Simulation summary

Compound, System, Theory, Remark, Mean electronic dielectric constant
polar orthorhombic (Pca21) Hf0.5Zr0.5O2 with Y on 9.38% of the cation sites and V on 9.38% of the cation sites, "stress-free, one quasi-random Hf13Zr13Y3V3O64 cell", PBEsol, not checked against measurements; the polar phase is strongly distorted, 5.51
"ferroelectric orthorhombic phase of ZrO2 with 12.5% Ce on cation sites, the dopants filling neighbouring cation layers perpendicular to [100] one after another", unstrained Zr28Ce4O64 supercell, r2SCAN+rVV10, not checked against measurements, 5.31
t-Hf0.5Zr0.5O2:Tm (P42/nmc) with 12.5% Tm on the cation sublattice and 3.12% charge-compensating V_O on the O sublattice, "zero external stress, random alloy modelled by one Hf14Zr14Tm4O62 SQS", LDA, not checked against measurements, 5.25
"ZrO2:(Sc,Mo) in the polar Pca2₁ phase, on 12.5% and 6.25% of cation sites respectively", "zero external stress, random alloy modelled by one Zr26Sc4Mo2O64 SQS", PBEsol, not checked against measurements, 5.70